DFT results

| Crystal | System | Functional | Remark | Result |
|---|---|---|---|---|
| otherwise H-covered Si(110) | reaction SiH2CH3* + H* → SiH2* + CH4(g) (elimination from an adsorbed fragment; the group's CH3 leaves with the other site's H) at two bonded surface atoms (Si-SiH2CH3 and Si-H), 1.25 nm² cell | RPBE//r2SCAN+rVV10 | not checked against measurements | activation barrier 2.74 eV |
| α-cristobalite SiO2(101) with 4.9 single silanols per nm² | reaction O-Mo(NMe2)3* → O-Mo(NMe2)(NMeCH2)* + HNMe2 (hydrogen transfer between ligands; following O-H* + Mo(NMe2)4 → O-Mo(NMe2)3* + HNMe2; the grafted Mo is bonded to one O of the surface), 1.63 nm² cell | r2SCAN+rVV10 | not checked against measurements; a spin crossing wasn't calculated | activation barrier 1.50 eV; reverse barrier (from the adsorbed products) 0.95 eV; overall barrier (largest rise from any state to a later one, desorption included) 1.50 eV |